Relaxed structures from a DFT study of the reaction CO* → C* + O* on Si-terminated tetragonal WSi2(112) precovered with 9.6 CO per nm²

They can include metastable forms and reference structures, such as a clean host or a free molecule. Learned potentials proposed many of the starting structures, and made any amorphous part.

A slab (C12O12Si60W24), relaxed in rev-vdW-DF2 with the first 48 atoms held:
108
Lattice="12.8777 0 0 -3.2607 9.6582 0 0 0 25" pbc="T T F"
Si 3.079 3.092 6
Si 9.518 3.092 6
Si -0.154 6.311 6
Si 6.285 6.311 6
Si 3.051 9.531 6
Si 9.49 9.531 6
Si 5.51 2.3 6.67
Si 11.949 2.3 6.67
Si 2.276 5.519 6.67
Si 8.715 5.519 6.67
Si -0.957 8.739 6.67
Si 5.482 8.739 6.67
W 1.479 1.485 7.322
W 7.918 1.485 7.322
W 4.685 4.705 7.322
W 11.124 4.705 7.322
W 1.451 7.924 7.322
W 7.89 7.924 7.322
Si 3.887 0.671 7.973
Si 10.326 0.671 7.973
Si 0.654 3.89 7.973
Si 7.093 3.89 7.973
Si 3.86 7.109 7.973
Si 10.299 7.109 7.973
Si 3.085 3.098 8.643
Si 9.524 3.098 8.643
Si -0.148 6.317 8.643
Si 6.29 6.317 8.643
Si 3.057 9.537 8.643
Si 9.496 9.537 8.643
W 5.493 2.283 9.294
W 11.932 2.283 9.294
W 2.26 5.503 9.294
W 8.699 5.503 9.294
W -0.973 8.722 9.294
W 5.465 8.722 9.294
Si 1.462 1.468 9.946
Si 7.901 1.468 9.946
Si 4.668 4.688 9.946
Si 11.107 4.688 9.946
Si 1.435 7.907 9.946
Si 7.874 7.907 9.946
Si 3.893 0.676 10.616
Si 10.332 0.676 10.616
Si 0.66 3.896 10.616
Si 7.099 3.896 10.616
Si 3.866 7.115 10.616
Si 10.304 7.115 10.616
W 3.062 3.08 11.248
W 9.528 3.099 11.298
W -0.172 6.343 11.318
W 3.062 9.524 11.329
W 9.455 9.497 11.321
W 6.276 6.287 11.354
Si 5.419 2.375 11.841
Si 11.914 2.272 11.922
Si 2.274 5.523 11.924
Si 8.707 5.481 11.927
Si -0.96 8.732 11.936
Si 5.447 8.672 11.994
Si 8.088 1.463 12.445
Si 11.174 4.673 12.65
Si 7.851 7.901 12.628
Si 1.458 1.48 12.667
Si 4.601 4.606 12.799
Si 1.477 7.991 12.816
W 0.687 3.917 13.133
W 3.877 0.741 13.221
W 7.109 3.817 13.259
W 10.357 7.107 13.343
W 10.358 0.725 13.403
W 3.893 7.055 13.435
Si 6.249 1.154 13.809
Si 3.024 3.103 13.901
Si 6.358 6.22 13.884
Si -0.113 6.31 13.859
Si 9.31 9.309 13.94
Si 9.395 2.951 14.258
Si 8.942 5.277 14.424
Si 4.683 9.268 14.542
Si -0.469 2.333 14.568
Si 2.084 5.464 14.676
Si -1.025 9.119 14.678
C 4.059 1.293 15.148
C 6.357 3.713 15.118
C 0.68 0.367 15.271
C 4.504 6.598 15.296
C 10.526 6.927 15.346
Si 2.142 8.303 15.316
C 10.333 0.23 15.36
C 7.693 6.307 15.516
C 2.845 4.04 15.793
O 0.392 1.564 15.869
C 8.971 2.805 16.123
C 0.201 8.558 16.143
O 5.98 3.704 16.218
O 4.225 1.511 16.288
C 1.903 6.597 16.294
C 3.723 9.252 16.285
O 4.74 6.395 16.425
O 10.409 0.042 16.505
O -2.276 6.796 16.501
O 7.536 6.749 16.599
O 2.798 3.66 16.901
O 8.777 2.743 17.25
O -0.019 8.492 17.304
O 7.055 0.019 17.389
O 1.73 6.329 17.436
